Simulation summary

compound & symmetry & theory & remark & enthalpy of mixing ΔH$_{mix}$ from the P63mc end members AlN and AlAs [meV per atom] \\
\hline
Al$_{6}$AsN$_{5}$ & No. 157 & DFT-HSE06 & doubtful: it includes the strain energy of another functional's geometry & 178.8 \\